Simulation summary

| compound | space group | case | functional | remark | result |
|---|---|---|---|---|---|
| F-covered Au(100) at a coverage of 11.9 F atoms/nm², starting from the clean surface | - | removal of one surface atom as AuF3(g), 1.34 nm² slab cell | RPBE//r²SCAN+rVV10 | not checked against measurements; a rebuilt layer, which a real surface needn't reach; an upper bound | removal energy (at the easiest site found, with any ligands taken from the surface) 1.20 eV |
| amorphous SiO2 covered with Si-CH3 at 4.1 per 100 Å² | - | one impact of a neutral 25 eV Xe atom, θ = 0°, aim point 0.1 Å from the topmost Si atom, impact parameters 1.28 Å to H at 1.7 Å above the top and 1.40 Å to C at 0.8 Å above the top, T = 0 K | r²SCAN molecular dynamics | the total energy wasn't well conserved; one trajectory, not a mean; a learned potential made the glass | greatest recoil energy of any of the slab's O atoms 2.64 eV; greatest recoil energy of any of the slab's Si atoms 3.30 eV; greatest recoil energy of any of the slab's C atoms 2.11 eV; greatest recoil energy of any of the slab's H atoms 0.33 eV |
| intermediate species in Al–N bond rupture via HF attack on Al(NH2)2(NH3)-NHAl(NH2)2(NH3) (a molecular model of AlN) in aqueous medium | - | 3 further explicit waters, etchant at 1 mol/L, a path on which the metal first binds the new group; at this point: with the bond whole and a new group other than water on the metal | ωB97M-V/SMD//B3LYP-D4 | - | Al-N Wiberg bond order (bond to the leaving group) 0.41; intrinsic atomic orbital charge on the central Al 1.39 e; intrinsic atomic orbital charge on the leaving N -1.00 e |
| Mo | Im-3m, #229 | Sb substitutional (SbMo) | r²SCAN | not checked against measurements | solution energy (against bulk Sb) 0.70 eV |